Computed values

Formula; Space group; Theory; Heat of formation [eV atom⁻¹]
orthorhombic MoLa₃O₇; Pmn2₁; r2SCAN+U; -3.31
cubic Be₅Fe; F4̄3m; r²SCAN; -0.04